DFT results

* hexagonal elpasolite Cs₂NaAlF₆ (R-3m, #166): r2SCAN static dielectric constant 6.1